mBEEF predicts that Mg4CsSbP2 (P4/mmm) has a mean electron effective mass of 0.38 m_e.